{"formula": "CsKTeSe", "sg": "P3m1", "xc": "HSE", "cell length a [Å]": 5.585, "unit-cell parameter c [Å]": 6.697, "crystallographic density Dx [g/cm³]": 3.475, "mean nearest-neighbour (NN) spacing [Å]": 3.090, "shortest Te nearest-neighbour distance [Å]": 2.587, "maximum first-shell bond length around tellurium [Å]": 2.587}
{"formula": "PtPd5Ni6", "sg": "Pmm2", "xc": "EAM (force field)", "volume per atom [Å³/atom]": 13}